{"formula": "inward diffusion of N at the Ni/Si-terminated NiSi(111) surface", "case": "axes b < a < c, the most weakly bound atom of an adsorbed layer of 10.4 N atoms/nm² (8 per cell), with the others left on the surface, from its most stable site up to 2.15 Å deep to that 2.15 to 4.3 Å deep", "xc": "RPBE on rescaled rev-vdW-DF2 geometries", "remark": "not checked against measurements; a whole plane shifted sideways, so it may depend on the slab's size; metastable, as a structure with a displaced host atom lies lower", "effective barrier for the overall process, ZPE not included [eV]": 1.81}
{"formula": "amorphous InGaZnO4 of low density (5.24 g/cm³)", "case": "Ga atom (bonded to 4 O; 3.13 Å from the defect) at interstitial H (charge -1; as H on metal; nearest metals In at 1.7 Å, Ga at 3.1 Å, Ga at 3.5 Å, Zn at 3.7 Å and Ga at 3.7 Å)", "xc": "LAK on r²SCAN geometries", "remark": "such values missed their lab check; a learned potential made the glass; usually not the lowest form at this charge", "⁷¹Ga quadrupolar coupling constant C_Q [MHz]": 17.2}
{"formula": "an isolated pair of neutral Cu and Y atoms", "case": "lowest electronic state found, relative to the separate atoms", "xc": "scalar-relativistic PBE0", "remark": "not checked against measurements", "two-body interaction energy at 2 Å separation [eV]": 0.168, "two-body interaction energy at 2.2 Å separation [eV]": -1.010}
{"formula": "ruthenium metal", "sg": "P6_3/mmc", "case": "(0001) intrinsic stacking fault with ...ABABCBCB... stacking", "xc": "r2SCAN", "remark": "rough", "expansion normal to the fault plane [Å]": 0.04}
{"formula": "otherwise clean Si(001)-2×1 with an in-plane strain of −3.0%", "case": "reaction GeH3* → GeH2* + H* (decomposition of an adsorbed fragment; the group's H moves to a surface Si atom that is two bonds from its site, and its Ge atom bonds to a surface Si atom that is bonded to its site) at the two atoms of one dimer (Si-GeH3 and Si-H), 2.22 nm² cell", "xc": "transition-state theory on HSE06-D3(BJ)//r²SCAN+rVV10", "remark": "r2SCAN+rVV10 missed its lab check on barriers; a bare dimer is flat rather than buckled in some state; a state with two lone dangling bonds may have a lower, spin-polarized form", "log k (base 10, s⁻¹), 400 °C": 7.2, "log k (base 10, s⁻¹), 600 °C": 8.4, "log k (base 10, s⁻¹), 800 °C": 9.3, "log k (base 10, s⁻¹), 1000 °C": 9.8}
{"formula": "Y-doped monoclinic ZrO2 (P21/c) with Y on 6.25% of cation sites and charge-compensating vacancies on 1.56% of O sites", "case": "clamped to the polar phase's (001) plane at -2% biaxial strain, in its own lowest orientation, one quasi-random Zr30Y2O63 cell", "xc": "r²SCAN+rVV10", "remark": "not checked against measurements", "mean static dielectric constant at fixed strain": 18.4, "static κ normal to the film at fixed strain, long axis out-of-plane, 2-fold axis in-plane": 16.0, "orientationally averaged ε_∞": 4.82, "smallest principal component of the clamped static dielectric tensor": 15.8, "intermediate principal static κ at fixed strain": 19.2, "largest principal low-frequency dielectric constant, clamped (fixed strain)": 20.2}
{"formula": "amorphous indium gallium zinc oxide with an atomic ratio of In:Ga:Zn = 1:4:1", "case": "Ga atom (bonded to 5 O; 3.03 Å from the defect) at an O vacancy holding one H (charge -1; as H on metal; the missing O was bonded to 1 In and 2 Ga; nearest metals Ga at 1.4 Å, In at 1.9 Å, Ga at 2.1 Å, In at 3.4 Å and Ga at 3.5 Å)", "xc": "r2SCAN", "remark": "not checked against measurements; a learned potential made the glass; metals trap two of the electrons, and in HSE06 such forms are almost never as stable as charge +1; without the cell's charged background, about 0.2 eV higher per unit of positive charge; with the core hole its sign may differ", "initial-state Ga 1s core-level shift (CLS) from the mean Ga binding energy in the defect-free film [eV]": -0.04, "initial-state chemical shift of the Ga 1s XPS binding energy from the same atom's defect-free value [eV]": -0.23}
{"formula": "amorphous Ga-Zn-O with Ga:Zn = 2:1", "case": "Zn atom (bonded to 4 O; 3.89 Å from the defect) at an O vacancy holding one H (charge -1; as H on metal; the missing O was bonded to 3 Ga; nearest metals Ga at 1.9 Å, Ga at 1.9 Å, Ga at 2.3 Å, Zn at 3.2 Å and Ga at 3.3 Å)", "xc": "HSE06 on r²SCAN geometries", "remark": "such values missed their lab check; a learned potential made the glass; metals trap two of the electrons, and in HSE06 such forms are almost never as stable as charge +1", "zinc-67 quadrupolar coupling C_Q [MHz]": 33.7}
{"formula": "adsorbed Ti atom (Ti_ad) on free-standing monolayer 1T-HfS2", "xc": "r²SCAN+rVV10", "remark": "such values missed their lab check", "(2+/1+) double donor level above the valence band [eV]": 0.48, "(2+/1+) double donor level below the conduction band [eV]": 1.14, "ε(+2/+1) vs. vacuum [eV]": -6.23, "(1+/0) donor level above the valence band [eV]": 1.28, "(1+/0) donor level below the conduction band [eV]": 0.34, "ε(+1/0) vs. vacuum [eV]": -5.43}
{"formula": "Si44O66 model of amorphous SiOₓ with x = 1.5", "case": "reaction Si-O + HF → Si-F + H-O of one molecule with one Si-O bond, at one 1.64 Å bond picked as typical, with the attacked Si bonded to 4 O, and the leaving O to 2 Si at an angle of 124° to the bond", "xc": "r²SCAN+rVV10", "remark": "barely checked against measurements; the glass is a bond-switching model; probably about 0.2 eV too low, to judge by coupled cluster on molecules; the highest of 2 saddles", "reaction barrier measured from the free molecule and the empty glass [eV]": 1.03, "transition-state energy above the molecule's lowest state beside the bond [eV]": 1.56}
{"formula": "amorphous Al2O3 with 7.2×10¹⁴ OH/cm²", "case": "reaction [C4H9O3P]H* + HfCl4 → [C4H9O3P]HfCl3* + HCl at a full inhibitor layer of butylphosphonic acid (bound by BuPO3H2 + OH* → PC4H10O3* + H2O; 5.4 per nm²), less one molecule per cell,, 1.11 nm² cell, gas at 10 Pa", "xc": "transition-state theory on r²SCAN+rVV10", "remark": "not checked against measurements; one patch of a glass that a learned potential made; the reference layer relaxed to a lower form; the slab has a lower form; with estimated vibrations", "Arrhenius activation energy referenced to the adsorbed state at 250 °C [eV]": 0.67, "log10 of the prefactor of the reaction from the adsorbed state in s⁻¹ at 250 °C": 13.1, "lg(k/s⁻¹) for the reaction starting from the adsorbed state, 250 °C": 6.6, "decadic logarithm of the reaction probability per incident molecule at 250 °C": -2.6}
{"formula": "gas-phase dissociative electron attachment e⁻ + SiH3(NHMe) → SiH2(NHMe) + H⁻", "xc": "PBE0-D3(BJ)//ωB97X-D3(BJ)", "remark": "not checked against measurements", "thermochemical threshold at 0 K [eV]": 3.02}
{"formula": "SiBr2(ads) → SiBr(ads) + Br(ads) on TiSi2(111) (C54 phase, Si termination, Si precoverage 17.6 nm⁻²)", "case": "1.36 nm² cell", "xc": "RPBE//rev-vdW-DF2", "remark": "the surface itself rearranges; the layer rearranges into a lower form than its reference; the layer has a lower arrangement that the search missed; the barrier may be far too high, as the path may not begin at the reactant's lowest pose; the search may have missed a lower arrangement of the layer", "E_a from the adsorbed reactant [eV]": 0.50, "reverse barrier height, E_b,rev, from products at infinite separation on the surface [eV]": 0.66}
{"formula": "amorphous SiO2 with 4.1×10¹⁴ OH/cm²", "case": "reaction Ru(dmbd)(CO)3 → Ru(dmbd)(CO)2* + CO (Ru(dmbd)(CO)3 = tricarbonyl(2,3-dimethylbutadiene)ruthenium) at a full inhibitor layer of acetic acid (bound by AcOH + OH* → C2H3O2* + H2O; 3.4 per nm²), less one molecule per cell,, 1.45 nm² cell, gas at 10 Pa", "xc": "transition-state theory on ωB97M-V//r²SCAN+rVV10", "remark": "not checked against measurements; one patch of a glass that a learned potential made; the slab has a lower form; with estimated vibrations", "lg(k/s⁻¹) for the reaction starting from the adsorbed state, 250 °C": -2.1}
{"formula": "iridium", "sg": "Fm-3m", "case": "N_i at the 1/2⟨110⟩ 60° dislocation, Burgers vector 1/2⟨110⟩, line along ⟨110⟩, glide plane (111), one defect per 8.1 Å of line", "xc": "PBEsol", "N nearest-neighbour distance at the dislocation core [Å]": 1.94, "net charge of N at the dislocation core from Löwdin population analysis [e]": -0.59, "distance from the dislocation core center to the most stable site [Å]": 3.5, "excess Voronoi volume of its most stable site in the clean dislocation core [%]": 5.3}
{"formula": "gallium(III) nitride", "sg": "P6_3mc", "case": "ordered alloy with Be substituting for 1 of 8 Ga atoms, wurtzite structure, neutral Ga7BeN8 cell of symmetry P3m1, in tension along [0001], other stresses relaxed", "xc": "RPBE", "remark": "not checked against measurements; earlier instabilities weren't tested", "relative change in theoretical tensile strength σ_th vs. the pure host [%]": -21.7}